{"formula": "GaRh2V", "sg": "I4/mmm, #139", "case": "(100) surface plane, 3.9 Å film", "xc": "DFT (PBEsol)", "vacuum work function [eV]": 4.7}
{"formula": "Pb4Zr3TiO12", "sg": "Cm", "xc": "r²SCAN+rVV10", "enthalpy of formation [eV per atom]": -2.7}
{"formula": "Mo4W3", "sg": "I4/mmm, #139", "case": "neutral V_W (next to 4 Mo and 4 W), 35-atom cell, W-rich", "xc": "DFT (PBEsol)", "formation enthalpy [eV]": 3.3}
{"formula": "PtRb2As2", "sg": "Cmcm, #63", "case": "(100) surface plane, 6.6 Å film", "xc": "hybrid DFT (HSE06)", "electron affinity χ [eV]": 1.0}
{"formula": "Bi2PtSe", "sg": "R-3m, #166", "xc": "r²SCAN+SOC", "electronic density of states near the Fermi level (within about 0.4 eV) [states/eV per atom]": 0.495}
{"formula": "Zn2Rh2Y", "sg": "P4/mbm, #127", "case": "(100) surface plane, 18.0 Å film", "xc": "DFT (PBEsol)", "vacuum work function [eV]": 4.5}
{"formula": "MoTi3", "sg": "Imma, #74", "xc": "EAM (force field)", "remark": "doubtful; without LO-TO splitting", "maximum zone-center phonon frequency (no LO-TO splitting) [1/cm]": 314}
{"formula": "VCsCl6", "sg": "F-43m, #216", "case": "(110) surface plane, 17.7 Å film", "xc": "DFT-LDA", "remark": "doubtful: it includes the strain energy of another functional's geometry", "surface energy per unit area [J m⁻²]": 0.1}
{"formula": "K2CsHSe2O8", "sg": "Cm, #8", "xc": "vdW-DF-cx", "remark": "doubtful: the cell and its end members may not have kept one structure", "energy relative to the composition-weighted average of Cs3HSe2O8 and K3HSe2O8 in their C2/m forms [meV atom⁻¹]": 10.53}
{"formula": "Ag4Au8YLa", "sg": "P4/mmm, #123", "xc": "DFT (PBEsol)", "calculated band gap [eV]": 0.0}
{"formula": "Ta2NbW4", "sg": "Cm", "case": "neutral Nb-on-Ta antisite (14-fold site), 28-atom cell", "xc": "r²SCAN+D3(BJ)", "electronic density of states near the Fermi level (within about 0.4 eV) [states/eV per atom]": 0.625}
{"formula": "CsCl-type PdSc", "case": "Ag_Pd, 3.12% Ag", "xc": "DFT (r2SCAN)", "a-axis length [Å]": 3.297, "avg. dopant–NN distance (8 neighbors) [Å]": 2.894, "volumetric strain based on volume per atom [%]": 0.436}